We ran RPBE-D3//r2SCAN+rVV10 on atomic O adsorbed on α-cristobalite SiO2(101) with 4.9 NH2 per nm² (coverage 0.61 per nm²) (remark: not checked against measurements; the surface is metastable, as it has a lower form; at best metastable, as a reacted form is lower in r2SCAN+rVV10) and found that its energy of adsorption, negative when adsorption is favorable is -2.06 eV and its adsorption energy referenced to half a gas-phase O2 molecule is 0.84 eV.

When chlorine displaced off-center from the zirconium lattice site in Zr2Si (dizirconium silicide) (I4/mcm, No. 140) is calculated with DFT-r2SCAN, the Ω_rel (supercell size: 192 sites) is 4.5 Å3, the separation between the defect atom and its nearest Zr neighbour is 2.50 Å and the Δr(Cl), displacement of the defect atom from the site centre is 1.06 Å.

We ran rev-vdW-DF2 on surface-bound CH2C(CH)N on silicon-terminated TaSi2(10-12) and found that its C-N bond length of the adsorbed species is 1.41 Å.

We ran DFT-HSE06 on C on Dy's site in Dy2O3 (Ia-3) (on the 24d site with 6 O neighbours at a mean 2.28 Å) (remark: the host's gap may be too narrow; this method missed its lab check; 4f levels left out) and found that its E(+/−) - E_VBM is 3.74 eV, its E_CBM - E(+/−) is 1.73 eV, its E(−/3−) - E_VBM is 5.11 eV and its E_CBM - E(−/3−) is 0.36 eV.

When Sr_Ge in GeSi3 (P-4m2, No. 115) (alloy with an ordered atomic arrangement) is calculated with DD-RSH-CAM (remark: this method missed its lab check), the highest thermodynamically stable charge state is 1 e.

We ran DFT-PBEsol on Mg2Rh5GeB2 (P4/mbm, No. 127) (structure optimized with r2SCAN) and found that its areal ballistic conductance for transport normal to the (001) plane is 0.300 ×10¹⁵ S/m², its areal ballistic conductance for transport normal to the (100) plane is 0.224 ×10¹⁵ S/m², its areal ballistic conductance for transport normal to the (110) plane is 0.223 ×10¹⁵ S/m², its areal ballistic conductance for transport normal to the (101) plane is 0.294 ×10¹⁵ S/m² and its areal ballistic conductance for transport normal to the (111) plane is 0.289 ×10¹⁵ S/m².

When the F⁻ + MoF4Cl dissociation channel of isolated MoF5Cl⁻ is calculated with ωB97M-V//ωB97X-D3(BJ) (remark: not checked against measurements), the D(0 K) is 4.41 eV.

When a free-standing (101) film of 3 cation layers cut from non-polar orthorhombic (Pbcn) HfO2 (indexed on a 4.9 × 5.7 × 5.2 Å cell, bare) is calculated with r2SCAN on r2SCAN+rVV10 geometries (remark: not checked against measurements), the bulk energy difference ΔE, parent phase minus monoclinic (P21/c) phase is 92.7 meV per cation.

When gaseous NbF5(NCMe) (NCMe: acetonitrile) is calculated with PBE0-D3(BJ), the smallest Nb-F interatomic distance, central atom to ligand is 1.834 Å, the longest center-to-ligand Nb-F distance is 1.868 Å, the d_Nb-N (central atom-ligand bond) is 2.326 Å, the intrinsic atomic orbital partial charge on the central niobium is 2.15 e and the Bader charge of the central Nb atom is 3.15 e.

When the reaction [CHO2]* + MoCl5 → Cl* + [CHO2]MoCl4* at a full inhibitor layer of HCOOH (bound by HCOOH → CHO2* + ½ H2; 5.6 per nm²) on clean TiN (100) facet (in-plane cell area 1.78 nm²) is calculated with rev-vdW-DF2//r2SCAN+rVV10 (remark: not checked against measurements; from a constrained structure, not a true saddle), the transition-state level, with the zero of energy at the separated reactants is 0.04 eV.

We ran B2GP-PLYP-D3(BJ)//ωB97X-D3(BJ) on the gas-phase dissociative electron attachment e⁻ + TaH2Cl → TaHCl + H⁻ (remark: not checked against measurements; a ground state's spin is unsure) and found that its thermodynamic energy threshold E_thr at 0 K is 2.68 eV.

When the gas-phase abstraction Nb((CH3)3CN)(N(CH3)2)3 + H → Nb((CH3)3CN)(CH3NCH2)(N(CH3)2)2 + H2 is calculated with transition-state theory with Eckart tunneling on r2SCAN-D4//ωB97X-D3(BJ) (remark: not checked against measurements), the decadic logarithm of the reaction rate constant in cm³ per molecule per second at 100 °C in the high-pressure limit is -8.8, the decadic logarithm of the reaction rate constant in cm³ per molecule per second at 200 °C in the high-pressure limit is -8.8, the decadic logarithm of the reaction rate constant in cm³ per molecule per second at 300 °C in the high-pressure limit is -9.0 and the decadic logarithm of the reaction rate constant in cm³ per molecule per second at 400 °C in the high-pressure limit is -9.1.

We ran DFT-r2SCAN on Ar_Co in CoSi (cobalt monosilicide) (P2_13, No. 198) and found that its Ω_rel (supercell size: 216 sites) is 15.9 Å3, its separation between the defect atom and its nearest Si neighbour is 2.42 Å, its Δr(Ar), displacement of the defect atom from the site centre is 0.51 Å and its Bader charge on the Ar point-defect atom is -0.33 e.

When a slab model of the orthorhombic Pca21 Hf0.5Zr0.5O2 (011) surface (free-standing, 8 cation layers) (polar axis along c, alternating Hf and Zr planes, 1 H2O adsorbed on each surface and 1 H⁺ transferred from the positive to the negative surface per 37 Å² cell) is calculated with r2SCAN+rVV10 (remark: not checked against measurements), the layer-resolved ECoN, cation layer 7 from the positive (P+) polar surface is 6.7 and the layer-resolved ECoN, cation layer 8 from the positive (P+) polar surface is 5.8.

When SiF adsorbed on Co/Si-terminated CoSi2(110) is calculated with rev-vdW-DF2, the q_Bader(ads) is 0.07 e, the work function shift on adsorption at 1 adsorbate per 1.21 nm² is 0.12 eV and the highest adsorbate normal-mode frequency (harmonic approximation) is 819 cm⁻¹.

When an isolated 0.74 nm thick (111) slab of NiAl (nickel monoaluminide) (Pm-3m, No. 221) (9-atomic-layer slab, Al termination on both surfaces, ordered O overlayer adsorbed on the upper one at a coverage of 7.1 atoms/nm²) is calculated with RPBE on rescaled r2SCAN geometries (remark: not checked against measurements), the energy of adsorption per oxygen atom from 1/2 O2, negative when bound, neglecting zero-point vibrations is -2.56 eV.

When tetrakis(dimethylamido)hafnium adsorbed on a full inhibitor layer of benzotriazole (bound by benzotriazole + NH2* → C6H4N3* + NH3; 3.4 per nm²), less one molecule per cell, on amorphous Si3N4 with 4.3 NH2 and 4.3 NH per nm² (1.16 nm² cell, gas at 10 Pa) is calculated with transition-state theory on HSE06-D3(BJ)//r2SCAN+rVV10 (remark: not checked against measurements; one patch of a glass that a learned potential made; the slab has a lower form; with estimated vibrations), the log₁₀ of the equilibrium fractional surface coverage of the undissociated molecule at 250 °C, reactions excluded is -5.5.

When the reaction HfCl4 → HfCl3* + Cl* (dissociative adsorption) on bare rutile TiO2(110) (1.15 nm² cell) is calculated with transition-state theory on ωB97M-V//r2SCAN+rVV10 (remark: r2SCAN+rVV10 missed its lab check on barriers; sensitive to the slab's thickness), the log10(k/s⁻¹) from the adsorbed state at 100 °C is 8.6, the log10(k/s⁻¹) from the adsorbed state at 200 °C is 9.7, the log10(k/s⁻¹) from the adsorbed state at 300 °C is 10.4 and the log10(k/s⁻¹) from the adsorbed state at 400 °C is 10.9.

When the reaction Si-CH3 + H2 → Si-H + CH4 of one molecule with one Si-CH3 bond in porous low-k organosilicate glass (SiCOH) with two methyl groups per three Si atoms (simulated as Si27C18O45H54) (a single typical 1.84 Å bond between the attacked Si (bound to 3 O, 1 C) and the leaving C (bound to 3 H, 1 Si, angles to the bond 111°, 111°, 111°)) is calculated with transition-state theory on r2SCAN+rVV10 (remark: not checked against measurements; the glass is a bond-switching model; other bonds change too; no tunnelling or back reaction), the log10 of the frequency factor in s⁻¹ at 25 °C, zero-point term included is 9.9, the lg k at 400 °C (rate constant k in s⁻¹, reactant molecule already beside the bond) is -13.2, the log10 per-bond rate (s⁻¹, equilibrated with 1 bar of gas, 400 °C) is -16.6, the log10 of the frequency factor in s⁻¹ at 400 °C, zero-point term included is 9.9, the lg k at 900 °C (rate constant k in s⁻¹, reactant molecule already beside the bond) is -3.5 and the log10 per-bond rate (s⁻¹, equilibrated with 1 bar of gas, 900 °C) is -6.8.

When splitting of CHCHCHCCCHO* into co-products CHCCCHO* and C2H2* on the (110) face of molybdenum is calculated with harmonic transition-state theory on rev-vdW-DF2 (remark: this method missed its lab check on barriers), the lg(k_fwd/s⁻¹) at 200 °C is 9.4, the lg(k_fwd/s⁻¹) at 300 °C is 10.0, the lg(k_fwd/s⁻¹) at 400 °C is 10.5 and the 300 °C reverse rate constant per site at unit coverages, log10(k/s⁻¹) is 0.8.

When gaseous [Cu(OMe)]2 is calculated with ωB97M-V//PBE0-D3(BJ), the ground-state spin multiplicity is 1.

When TiO2 (anatase, 16 f.u.) with Mg on 1 of the Ti sites and 2 H in interstitial positions (energetically most favorable arrangement found, stress-free cell (P1), referred to ideal anatase axes with a ≤ b, mechanically clamped single-domain response at 0 K) is calculated with DFT (LDA) (remark: the same calculation in r2SCAN+rVV10 missed its lab check), the avg. static dielectric constant κ is 40.0, the ε_s along a is 46.7, the ε_b(0) is 49.1 and the static k value in the c direction is 24.1.

We ran scalar-relativistic r2SCAN on the Cl–Sr pair (neutral atoms, isolated) (lowest electronic state found, classical scattering, repulsive part of the potential, Cl projectile on a stationary Sr target, lab-frame energy) (remark: not checked against measurements) and found that its −(1/N)(dE/dx)_n at E = 140 eV is 245 eV Å², its −(1/N)(dE/dx)_n at E = 421 eV is 427 eV Å², its −(1/N)(dE/dx)_n at E = 1405 eV is 677 eV Å² and its −(1/N)(dE/dx)_n at E = 4214 eV is 969 eV Å².

We ran ωB97M-V/SMD//B3LYP-D4 on the second transition state in the aqueous cleavage of the Ga-O bond of Ga(OH)2(H2O)-OZn(OH)(H2O)2 (a cluster model of an oxide of In, Ga, Zn or Sn, such as IGZO or ITO) by F⁻ (3 further explicit waters, etchant at 1 mol/L, a path on which the metal first binds the new group; at this point: Ga-O breaks) and found that its Wiberg bond index (WBI) for the Ga-O bond to the departing group is 0.11, its charge of the central Ga in Knizia's intrinsic atomic orbital scheme is 1.36 e and its IAO charge on the leaving O is -1.03 e.